{"compound": "Co migration along the Σ5 (210)[001] symmetric tilt grain boundary in fcc Rh", "method": "PBEsol", "remark": "the same calculation in r2SCAN missed its lab check", "Q = E_f + E_m along [001] (E_f = 0 if no defect must form) [eV]": 1.73, "Q = E_f + E_m along [12̄0] (E_f = 0 if no defect must form) [eV]": 2.37, "change in diffusion activation energy from bulk to boundary (direction of lowest activation energy) [eV]": -2.06, "activation energy in the easiest direction minus the bulk value, plus the segregation energy [eV]": -2.33}